| Formula | Space group | Case | Functional | Remark | Result |
|---|---|---|---|---|---|
| Pt-Pd-Sn compound PtPdSn₄ | P4/mmm | - | PBEsol | - | density of states within about 0.4 eV of the Fermi energy 0.385 states/eV per atom |
| KUO3 | Pm-3m | - | SevenNet-l3i5 (machine-learned potential) | - | cell volume per atom 16.2 Å3/atom |
| V-Mo compound VMo₃ | Fm-3m | Nb dopant on a vanadium site, 1 in every 8 substituted | HSE06 | - | energy of substitution 0.23 eV |
| ordered Mo₀.₅W₀.₅Si₃C₄ | Amm2 | - | MACE-MPA-0 (machine-learned potential) | - | K_0 181 GPa |
| sodium bismuth hafnium oxide NaBiHf₂O₆ | R3 | - | HSE06 | - | calculated largest energy gap near the Fermi level 4.584 eV; calculated E_LUMO − E_HOMO 4.584 eV |
| CoAgAl3 | P3m1 | Ga substituting for Al (8-fold site), 1 in 18 | PBEsol | - | energy of substitution 0.20 eV |
| YCu2O4 | C2/c | - | r2SCAN | - | density of states within about 0.4 eV of the Fermi energy 0.231 states/eV per atom; spin polarization around the Fermi energy 88.71 %; highest spin magnetic moment among all atomic sites 0.350 Bohr magnetons |
| Mn-Pt-Ni compound Mn₂PtNi₆ | C2/m | - | r2SCAN | - | calculated band-gap energy 0.00 eV |
| AgAu3O4 | P-1 | - | r2SCAN | - | mass per unit volume 10.06 g/cm³; avg. NN distance r_NN 2.012 Å; a-axis length 6.716 Å; b lattice parameter 6.724 Å; length of lattice vector c 6.769 Å; mean separation ⟨d⟩ between gold and its 2 closest neighbors 2.007 Å |
| MgH6Cu3O6Cl2 | P-3m1 | - | PBEsol | - | highest spin magnetic moment among all atomic sites 0.630 Bohr magnetons |
| Ti-Mo-Pt compound Ti₃Mo₂Pt | Cmmm | (010)-oriented surface, d_slab = 13.2 Å | HSE06 | - | calculated band-gap energy 0.00 eV |
| V-Co compound V₁₅Co | Cmmm | neutral vacant vanadium site (site 3 of 7), supercell of 32 atoms, under cobalt-rich conditions | PBEsol | - | ΔE_f 2.21 eV |
| La-Rh-Sn compound LaRh₆Sn₄ | P-6m2 | Pb dopant on a Sn site (9-fold site), 1 in every 12 substituted | PBEsol | - | energy of substitution 1.49 eV |
| cobalt iodide CoI₃ | C2/m | nanosheet, 1 monolayer | LDA | - | electron affinity 4.83 eV |
| Sr-Mg-Ag compound SrMg₂Ag | Cmcm | (001)-oriented surface, d_slab = 16.9 Å | HSE06 | - | electron work function 3.29 eV |
| ordered Cs₀.₇₅Na₀.₂₅Te | Immm | (010)-oriented surface, d_slab = 16.1 Å | r2SCAN+D3(BJ) | doubtful: it includes the strain energy of another functional's geometry | E_surf 0.38 J/m² |
| copper zinc gallium selenide CuZn₂GaSe₄ | R3m | neutral vacant Cu site, 32-atom host supercell | r2SCAN | - | density of states within about 0.4 eV of the Fermi energy 0.203 states/eV per atom |
| calcium palladium gallium germanide Ca₃Pd₂Ga₃Ge | P-62m | - | r2SCAN | - | a-axis length 7.323 Å; length of lattice vector c 3.963 Å; mass per unit volume 5.548 g/cm³; avg. NN distance r_NN 2.819 Å; min. internuclear distance 2.738 Å |
| lutetium bismuth oxide LuBiO₂ | R-3m | - | MACE-MPA-0 (machine-learned potential) | - | cell volume per atom 17.6 Å3/atom |
| rhombohedral β-CuCNS | - | Te dopant on a N site, 1 in every 13 substituted | r2SCAN+rVV10 | doubtful: it includes the strain energy of another functional's geometry | energy of substitution 3.90 eV |
| scandium indium aluminum nitride ScIn₄AlN₆ | P3m1 | Ge dopant on an In site (site 4 of 4), 1 in every 16 substituted | HSE06 | - | calculated largest energy gap near the Fermi level 1.198 eV; calculated E_LUMO − E_HOMO 0.000 eV |
| barium nickel oxide Ba₆Ni₅O₁₅ | R32 | Co dopant on a Ni site (site 2 of 3), 1 in every 5 substituted | r2SCAN | - | a-axis length 9.934 Å; length of lattice vector c 12.71 Å; mean dopant-site bond length (CN = 6) 1.909 Å; ΔV_atom/V_atom -0.138 % |
| CaCo4As2 | P42/mnm | (001) surface, 9.0 Å film | HSE06 | doubtful: it includes the strain energy of another functional's geometry | E_surf 0.98 J/m² |
| ordered Sn₀.₅Ge₀.₂₅Si₀.₂₅ | P6₃mc | neutral Si-on-Sn antisite defect (next to 1 Si and 3 Sn), 32-atom host supercell | PBEsol | - | density of states within about 0.4 eV of the Fermi energy 0.241 states/eV per atom |
| titanium cobalt silicide Ti₂Co₃Si | P6₃/mmc | Mn dopant on a Ti site, 1 in every 12 substituted | PBEsol | - | energy of substitution 1.13 eV |
| B₄P₂AsSb | R3m | - | PBEsol | without LO-TO splitting | highest Γ-point phonon frequency 796 cm⁻¹ |
| barium copper cobalt fluoride BaCuCoF₆ | C2 | (100)-oriented surface, d_slab = 11.2 Å | PBEsol | - | E_surf 0.36 J/m² |
| lanthanum bismuth sulfide La₃BiS₂ | P-3m1 | (11-20)-oriented surface, d_slab = 4.3 Å | r2SCAN+SOC | doubtful | density of states within about 0.2 eV of the Fermi energy 0.739 states/eV per atom |
| ordered RbBe₄As₂.₅P₀.₅ | P2/m | - | PBEsol | - | mean separation ⟨d⟩ between phosphorus and its 4 closest neighbors 2.330 Å; mean separation ⟨d⟩ between arsenic and its 4 closest neighbors 2.267 Å |
| FeAsSe | P21/c | (110) surface, 11.8 Å film | PBEsol | doubtful | E_surf 1.68 J/m² |
| Cr6SnSi | Pm-3 | - | r2SCAN | doubtful | density of states within about 0.4 eV of the Fermi energy 0.786 states/eV per atom; Cr₃Si–Cr₃Sn mixing energy (Pm-3n endmembers as reference) 31.85 meV/atom |
| ruthenium oxide | P4₂/mnm | Zr dopant on a Ru site, 1 in every 8 substituted | HSE06 | - | energy of substitution -6.12 eV |